At the PBE0@PBE level, Mg2SnSiN4 (space group C2) (+3.6% equibiaxial strain in (001)) shows a computed E_gap of 3.65 eV. At the DFT (r2SCAN) level, La3Ni5HfO14 (space group P321) shows a magnetic moment of 0.13 μB/atom. At the DFT (PBEsol) level, Co4GeSi3 (space group P2_1) (uniaxial strain ∥ [001]: +1%) shows a lattice parameter a of 6.256 Å, a b lattice parameter of 4.428 Å, a lattice constant c of 6.364 Å, a D_calc of 7.396 g/cc, a ⟨d_NN⟩ of 2.313 Å and a distance from germanium to the closest atom in its first coordination shell of 2.356 Å. At the PET-OMAD-S (machine-learned potential) level, Zr10CrSb5 (space group I422) (uniaxial strain ∥ [110]: +2%) shows an E_strain of 4.030 meV atom⁻¹ and a stress along the uniaxial loading direction (positive for tension) of 3.031 GPa. At the DFT (PBEsol) level, CdZn3S2Te2 (space group Cmm2) (Cmm2 ordering) shows a computed E_gap of 0.67 eV. At the DFT (PBEsol) level, MoWO5 (space group Amm2) shows a cell volume per atom of 13.1 Å³/atom. According to PBE0, WMo2Si6 (space group C222) (uniaxial strain ∥ [001]: -1.6%) has a computed min. direct gap of 1.669 eV. At the DFT (PBE) level, BaPbZr2O6 (space group Pmm2) (uniaxial strain ∥ [100]: -2.4%) (remark: doubtful) shows an electron band mass of 0.70 mₑ. At the Stillinger-Weber (force field) level, Cd2Zn3SeTe4 (space group R3m) (uniaxial strain ∥ [1-100]: -2.4%) shows an E_strain of 3.245 meV atom⁻¹ and a stress along the uniaxial loading direction (positive for tension) of -1.417 GPa. According to RPBE, Ga2PSb (space group P3m1) has a formation energy of -0.22 eV/atom. According to SCAN, BaFe2S3 (space group Cmcm) has a density of states within about 0.4 eV of the Fermi energy of 0.429 states/eV per atom. According to hybrid DFT (HSE06), a sheet of BiSbSeTe2 has a computed min. direct gap of 1.435 eV.